Computed values

[DFT-r2SCAN] Hf3MoC4 (space group R-3m), (01-18) surface, ending in Hf3MoC4 over Hf3MoC4: surface formation energy = 1.60 J m-2
[DFT-r2SCAN] MgB4 (space group Pnma), (101) surface, ending in 2 B over B: surface formation energy = 2.22 J m-2
[DFT-r2SCAN] SnSiO3 (space group P2/c), (010) surface, ending in Sn2O2 (out of Sn2O6) over 4 O (out of Sn2O6) and 2 Si: surface formation energy = 0.54 J m-2
[r²SCAN+rVV10] Cr4GeTe8 (space group F-43m), (110) surface, CrTe2-terminated, with Cr2GeTe4 beneath: surface formation energy = 0.68 J m-2